Calculated properties

DFT-LDA run on monoclinic MoReS3Se [Pm] finished: density of states within about 0.4 eV of the Fermi energy = 0.409 states/eV per atom
DFT (r2SCAN) run on hexagonal ordered W0.375Mo0.625N [P-6m2], +1.5% [0001] uniaxial strain, lateral dimensions fixed finished: density of states within about 0.4 eV of the Fermi energy = 0.372 states/eV per atom, E(ε) − E(0) = 5.145 meV/atom, uniaxial stress σ (positive in tension) = 10.98 GPa
rev-vdW-DF2 run on orthorhombic MnOF [Pnma] finished: density of states within about 0.4 eV of the Fermi energy = 0.213 states/eV per atom, spin polarisation near the Fermi level = 98.91 %, highest spin magnetic moment among all atomic sites = 3.701 μB
DFT (PBEsol) run on hexagonal TaNb4VN6 (tantalum niobium vanadium nitride) [P-6], +2% [1-100] uniaxial strain, lateral dimensions fixed finished: density of states within about 0.4 eV of the Fermi energy = 0.220 states/eV per atom, E(ε) − E(0) = 6.493 meV/atom, uniaxial stress σ (positive in tension) = 9.768 GPa